With r2SCAN+rVV10 on r2SCAN geometries, we obtain for the recoil ejection of F from the surface of initially bare Al(100), then modified (added F: 18.9 per nm²) (kick along the outward normal to the F atom, which has 1 F-Al bond to the surface and lies 0.01 Å below the highest atom, 1.27 nm² cell at 0 K) (remark: the same calculation in r2SCAN missed its lab check on differences between elements' cohesive energies) a frozen-atom removal energy (to take neutral F far away with every atom frozen) of 7.25 eV.

Calculations on the recoil ejection of HfF from the surface of fluorinated monoclinic HfO₂(001) with 7.6 bridging F per nm², then modified by replacing O with 2 F at 0.9 per nm² (outward-normal kick to the whole HfF group, 3 Hf-O and 3 Hf-F bonds to the surface, Hf 1.70 Å below the highest atom, 1.06 nm² cell, 0 K) with PBEsol on r2SCAN geometries (remark: not checked against measurements) yield a frozen-atom removal energy (to take neutral HfF far away with every atom frozen) of 20.34 eV.

Calculations on the recoil ejection of MoS from the surface of clean Mo(100) + 7.6 S/nm² (whole-group outward normal kick of MoS (shared ligands counted), surface bonds 9 Mo-Mo + 3 Mo-S + 4 S-Mo, Mo depth 1.25 Å below the highest atom, 0.79 nm² cell at 0 K) with PBEsol on r2SCAN geometries (remark: the same calculation in r2SCAN missed its lab check on differences between elements' cohesive energies) yield a frozen-atom removal energy (to take neutral MoS far away with every atom frozen) of 11.14 eV.

Calculations on the recoil ejection of H from the surface of Si(111) with one H on every top Si atom and 10.4 per nm² of further H added (1.15 nm² slab at 0 K, outermost H launched along the outward normal, 1 bond to substrate Si) with DFT (r2SCAN) (remark: this method missed its lab check on differences between elements' cohesive energies) yield a frozen-atom removal energy (to take neutral H far away with every atom frozen) of 3.66 eV.

With PBEsol on r2SCAN geometries, we obtain for the recoil ejection of SiH from the surface of Si0.5Ge0.5(100)-(2×1), with one H on each dimer atom, then modified (added O: 0.8 per nm²) (kick along the outward normal to the group SiH as a whole, which has 1 Si-Si, 1 Si-Ge and 1 Si-O bonds to the surface and whose Si lies 1.38 Å below the highest atom, 1.22 nm² cell at 0 K) (remark: not checked against measurements) a frozen-atom removal energy (to take neutral SiH far away with every atom frozen) of 8.11 eV.

With RPBE on r2SCAN geometries, we obtain for the recoil ejection of Ru from the surface of adsorbate-free Ru(10-10) (momentum imparted at polar angle 25° from the outward normal, azimuth random among open directions, to the outermost Ru (8 Ru–Ru bonds to the surface), cell area 0.92 nm², T = 0 K) (remark: the same calculation in r2SCAN missed its lab check on differences between elements' cohesive energies) a frozen-atom removal energy (to take neutral Ru far away with every atom frozen) of 7.13 eV.

Calculations on the recoil ejection of AlF(OH) from the surface of OH-terminated a-Al₂O₃, reconstructed, then dosed with HF at 0.9 nm⁻² (center-of-mass impulse on AlF(OH) along the outward normal, with its Al atom 2.05 Å below the highest atom and 2 Al-O bonds to the substrate, cell area 1.11 nm², T = 0 K) with r2SCAN+rVV10 on r2SCAN geometries (remark: not checked against measurements; a learned potential made the glass) yield a frozen-atom removal energy (to take neutral AlF(OH) far away with every atom frozen) of 8.81 eV.